- 4H-SiC [P6_3mc], substitutional Al on the C site (AlC), at the k site of C, total magnetic moment 1 μ_B for q = +4 and 2 μ_B for q = +3: r²SCAN (remark: it has rearranged away from the named sites; the spin is unsure; one charge would lose its carrier to a band) configuration-coordinate difference ΔQ between the q = +4 and q = +3 equilibrium geometries 6.95 amu^½ Å, peak atomic displacement for the +4/+3 charge-state pair 1.25 Å
- rutile (TiO2), substitutional Ru on the Ti site (RuTi), spin magnetic moments of 3 and 2 μB in charge states +1 and 0, respectively, metastable in charge state +1: DD-r2SCAN (remark: depends on the cell's size) configuration-coordinate difference ΔQ between the q = +1 and q = 0 equilibrium geometries 1.79 amu^½ Å, peak atomic displacement for the +1/0 charge-state pair 0.08 Å
- α-quartz SiO2, H–F complex (H_{i}–F_{O}), spin magnetic moments of 0 and 1 μB in charge states +2 and +1, respectively, metastable in charge state +1: HISS (remark: one charge is never the lowest (negative U); the pair isn't bound at some charges) configuration-coordinate difference ΔQ between the q = +2 and q = +1 equilibrium geometries 9.70 amu^½ Å, peak atomic displacement for the +2/+1 charge-state pair 0.75 Å
- O vacancy near the interface of a HfO2 and SiO2 bilayer on Si(001), HfO2 outermost, 1.7 Å inside a-SiO2, from interface 3, the second interface of SiO2 with HfO2, at a 2-fold Si-coordinated site: HSE (remark: one site in one model; a metastable level; not converged with the cell's size; this method missed its lab check; includes rebonding) configuration-coordinate difference ΔQ between the +2 and +1 charge states 7.8 amu^½ Å
- wurtzite AlN, H–B complex (H_{i}–B_{Al}), spin magnetic moments of 1 and 0 μB in charge states 0 and -1, respectively, metastable in charge state 0: HSE (remark: one charge is never the lowest (negative U)) configuration-coordinate difference ΔQ between the q = 0 and q = -1 equilibrium geometries 1.21 amu^½ Å, peak atomic displacement for the 0/-1 charge-state pair 0.13 Å
- monoclinic InGaZnO4 [P2/m], vacancy–N complex (VZn–NO), ordered cations, on the O site with 3 In + 1 Zn neighbours (mean 2.12 Å), after electron capture on the O site with 2 Ga + 2 Zn neighbours (mean 1.99 Å), spin 0 μB at +3 and 1 μB at +2: HISS (remark: it has rearranged away from the named sites; the same atoms are lower as another defect; an unsure charge correction) configuration-coordinate difference ΔQ between the q = +3 and q = +2 equilibrium geometries 4.94 amu^½ Å, peak atomic displacement for the +3/+2 charge-state pair 0.37 Å
- interstitial H near the interface of Hf0.5Zr0.5O2/SiO2 on Si(001), 3.1 Å into the amorphous Hf0.5Zr0.5O2 from interface 2, the first interface of SiO2 with Hf0.5Zr0.5O2, bonded to 1 O at charge +1, bonded to 2 Hf + 1 Zr at charge -1: HSE (remark: one site in one model; one charge is only metastable; the glass itself may hold the carrier; the H stays a proton, with its electrons on the stack's own atoms; this method missed its lab check) configuration-coordinate difference ΔQ between the +1 and 0 charge states 3.8 amu^½ Å
- wurtzite ZnO [P6_3mc], vacancy–Cu complex (VO–CuZn), μ_tot(q = +2) = 1 μB, μ_tot(q = +1) = 0 μB: r²SCAN configuration-coordinate difference ΔQ between the q = +2 and q = +1 equilibrium geometries 2.45 amu^½ Å, peak atomic displacement for the +2/+1 charge-state pair 0.22 Å
- orthorhombic Si2N2O [Cmc2_1], substitutional Bi on the Si site (BiSi), μ_tot(q = 0) = 1 μB, μ_tot(q = -1) = 0 μB: DD-r2SCAN configuration-coordinate difference ΔQ between the q = 0 and q = -1 equilibrium geometries 4.71 amu^½ Å, peak atomic displacement for the 0/-1 charge-state pair 0.47 Å
- zincblende GaAs [F-43m], Mo interstitial (Mo_{i}), μ_tot(q = +2) = 2 μB, μ_tot(q = +1) = 1 μB: HSE configuration-coordinate difference ΔQ between the q = +2 and q = +1 equilibrium geometries 2.59 amu^½ Å, peak atomic displacement for the +2/+1 charge-state pair 0.12 Å
- hafnon (HfSiO4), substitutional Fe on the Hf site (FeHf), μ_tot(q = 0) = 6 μB, μ_tot(q = -1) = 5 μB: r²SCAN (remark: the spin is unsure) configuration-coordinate difference ΔQ between the q = 0 and q = -1 equilibrium geometries 0.54 amu^½ Å, peak atomic displacement for the 0/-1 charge-state pair 0.02 Å
- zincblende CdTe [F-43m], substitutional Ru on the Cd site (RuCd), μ_tot(q = +2) = 0 μB, μ_tot(q = +1) = 1 μB: DD-r2SCAN configuration-coordinate difference ΔQ between the q = +2 and q = +1 equilibrium geometries 5.31 amu^½ Å, peak atomic displacement for the +2/+1 charge-state pair 0.19 Å
- alpha-Al2O3 [R-3c], C on O's site, net spin 1 μB at charge +3 and 0 μB at charge +2: HISS (remark: it has rearranged away from the named sites) configuration-coordinate difference ΔQ between the q = +3 and q = +2 equilibrium geometries 1.58 amu^½ Å, peak atomic displacement for the +3/+2 charge-state pair 0.20 Å
- monoclinic HfO2 [P2_1/c], H–In complex (H_{i}–In_{Hf}), μ_tot(q = +1) = 1 μB, μ_tot(q = 0) = 0 μB: HISS configuration-coordinate difference ΔQ between the q = +1 and q = 0 equilibrium geometries 3.50 amu^½ Å, peak atomic displacement for the +1/0 charge-state pair 0.22 Å
- cubic Y2O3, substitutional Cu on the Y site (CuY), 6-fold O-coordinated Y site, mean distance 2.28 Å, total magnetic moment 1 μB for q = +1 and 2 μB for q = 0, metastable configuration for q = 0: HSE configuration-coordinate difference ΔQ between the q = +1 and q = 0 equilibrium geometries 2.29 amu^½ Å, peak atomic displacement for the +1/0 charge-state pair 0.27 Å
- wurtzite BeO [P6_3mc], substitutional B on the Be site (BBe), μ_tot(q = +1) = 0 μB, μ_tot(q = 0) = 1 μB: HISS (remark: one charge is never the lowest (negative U)) configuration-coordinate difference ΔQ between the q = +1 and q = 0 equilibrium geometries 2.81 amu^½ Å, peak atomic displacement for the +1/0 charge-state pair 0.68 Å